First-principles data

- SiH2(NHtBu)2 adsorbed on TiN(111), with a full layer of O in the places of the next N, coverage 0.68 per nm², intact: rev-vdW-DF2 (remark: not checked against measurements; an idealized termination; at best metastable, as a reacted form is lower in r2SCAN+rVV10; a bond of the surface opens) adsorption energy E$_{ads}$ (negative = exothermic) -1.36 eV